First-principles data

Crystal; Symmetry; Case; Method; Remark; Result
amorphous HfO₂ with 6.7 OH groups/nm²; -; Al atom (bonded to H and 2 C, and to O of the surface) of intact adsorbed AlHMe2, coverage 0.84 per nm²; PBEsol ΔSCF on r2SCAN+rVV10 geometries; "its lab check passed, but had no case like this; one small patch, and a learned potential made the glass; its calibration, in a metal, may not carry over"; core-level Al 2p3/2 binding energy (from the vacuum level of the adsorbate-free surface, calibrated to one measured line) 76.92 eV
ruthenium metal; P6₃/mmc; randomly distributed substitutional Ir on Ru sites, 6.2 per 100 lattice sites; LDA on PBEsol geometries; -; density of states at the Fermi level 0.91 states/(eV atom)
amorphous multicomponent oxide with In, Ga and Zn cations in a mole ratio of 2:1:1; -; "Zn atom (with a share of the trapped electrons; neighbours O at 1.94, 1.95 and 2.20 Å; nearest metal In at 2.61 Å; 4.12 Å from the defect) at interstitial H (charge -1; as a hydroxyl; nearest metals Ga at 2.4 Å, In at 2.5 Å, Ga at 2.7 Å, Zn at 2.7 Å and In at 2.7 Å)"; HSE06 ΔSCF on r2SCAN geometries; "not checked against measurements; a learned potential made the glass; metals trap two of the electrons, and in HSE06 such forms are almost never as stable as charge +1; includes a lasting rearrangement of the glass; without the cell's charged background, about 0.2 eV higher per unit of positive charge"; core-level Zn 2p binding-energy shift (relative to its element's mean in the defect-free film) 0.11 eV
the reaction Sc(Me-amd)Cp2* → ScCp2* + Me-amd* on Sc/Si-terminated ScSi(010) (axes c < a < b); -; Me-amd: N,N'-dimethylacetamidinate; rev-vdW-DF2; this method missed its lab check; energy of the transition state relative to the gas-phase reactant -1.75 eV
amorphous InGaZnO₄ with 6.9 OH/nm²; -; "band of the W-F stretch of F bonded to W (the higher in wavenumber of 2 such; one mode per cell) at the reacting site before the step O-H* + O-WF5* → (O)2WF4* + HF (earlier: WF6 binds at O-H and loses F as HF), 1.2 nm² cell"; r2SCAN+rVV10; one small patch, and a learned potential made the glass; "mean length of the stretching bonds 1.864 Å; Cartesian force constant between the bond's two atoms (along the bond) 24.4 eV/Å²"
diamond (Fd-3m) with B on 3.12% of the C sites (5.5×10²¹ cm⁻³); -; periodic array of neutral dopants, at the undoped r2SCAN lattice, no spin-orbit coupling; HSE06 on r2SCAN geometries; not checked against measurements; "shift of the valence band edge on doping (aligned at the host's cores) 0.578 eV; spectral weight kept by the valence band edge 94 %; share of the valence band edge on B 6.2 %; shift of the conduction band edge on doping (aligned at the host's cores) 0.267 eV; spectral weight kept by the conduction band edge 98 %; share of the conduction band edge on B 2.4 %"
4H-polytype SiC(0001) with one F atom bonded to each outermost Si; -; etch step (*C)3SiF + F(g) → (*C)2SiF2 + *C• (F• breaking the Si-C back bond, from the Si side), 0.98 nm² cell; r2SCAN+rVV10; on the hexagonally stacked one of this polytype's two terraces; "zero-point correction to the activation barrier (from the adsorbed state) 0.00 eV; zero-point correction to the transition-state energy (relative to the separated reactants) 0.01 eV; zero-point correction to the adsorption energy before reaction 0.01 eV; zero-point correction to the reaction energy (from the separated reactants to the product) 0.06 eV"
bilayer of GaSe-type Ga2SSe (Se-Ga-Ga-S from the bottom) on HfS2 in AbC AbbA stacking; -; sites lettered from the bottom, anions in capitals, strained to a common lattice; r2SCAN+rVV10; not checked against measurements; "valence band maximum relative to the vacuum above (at 0.21 of the way from Γ to K) -6.301 eV; share of the valence band maximum on layer 1 from the bottom 10 %; share of the valence band maximum on layer 2 from the bottom 90 %; conduction band minimum relative to the vacuum above (at M) -5.273 eV; share of the conduction band minimum on layer 1 from the bottom 99 %; share of the conduction band minimum on layer 2 from the bottom 1 %"
Si–N bond cleavage in Si(NHSiH₃)₂(NH₂)-NHSiH₃ (silicon nitride cluster model) via acid hydrolysis with aqueous H₃O⁺; -; 3 further explicit waters, etchant at 1 mol/L, associative path; LC-ωPBE-D3(BJ)/SMD//B3LYP-D4; "this method missed its lab check; in ωB97M-V/SMD it lies below a neighboring minimum, so is no barrier from that side"; Gibbs energy of the third transition state relative to the separated reactants (2 H transfers, 25 °C) 13.0 kJ/mol
gas-phase oxidative-addition pathway from IrCl(CO)₃ + HI to IrHClI(CO)₃; -; -; transition-state theory with Eckart tunneling on r2SCAN-D4//ωB97X-D3(BJ); "the same calculation in ωB97M-V missed its lab check on rates; may be far slower at low pressure"; "log10 of the rate constant in cm³ molecule⁻¹ s⁻¹ (100 °C, high-pressure limit) -15.5; log10 of the rate constant in cm³ molecule⁻¹ s⁻¹ (200 °C, high-pressure limit) -15.2; log10 of the rate constant in cm³ molecule⁻¹ s⁻¹ (300 °C, high-pressure limit) -15.0; log10 of the rate constant in cm³ molecule⁻¹ s⁻¹ (400 °C, high-pressure limit) -14.8"
cassiterite (stannic oxide); -; calcium-for-tin substitution (Ca_Sn), net spin 2 μB at charge +2 and 3 μB at charge +1, in a metastable form at charge +2; HSE06; "may be a broken-symmetry spin state; the spin is unsure; one charge would lose its carrier to a band; the carrier changes its orbital on the way; from an extrapolated curve; such barriers missed their lab check, and real ones can be far lower"; "classical capture barrier from the configuration-coordinate curves (hole capture at charge +1) 0.29 eV; Marcus capture barrier (hole capture at charge +1) 0.27 eV"
short-circuited TiN(111)/Al₀.₆₇Sc₀.₃₃N(0001)/TiN(111) capacitor with a wurtzite film and Ti-terminated electrodes; -; 8 cation planes thick, ordered alloy with zigzag chains of the rarer cation, rock-salt TiN strained to fit the film, abrupt single-domain model, with 1/3 H added for each outermost cation at its top interface, polarized away from the top interface, at the interface that the polarization points away from; r2SCAN+rVV10; "not checked against measurements; the electrode is strained by up to 5.6%"; "areal density of contacts from the film's H to the electrode's Ti 10.9 per nm²; shortest length of contacts from the film's H to the electrode's Ti 1.74 Å; mean length of contacts from the film's H to the electrode's Ti 1.81 Å; areal density of contacts from the film's N to the electrode's Ti 25.3 per nm²; shortest length of contacts from the film's N to the electrode's Ti 2.25 Å; mean length of contacts from the film's N to the electrode's Ti 2.35 Å"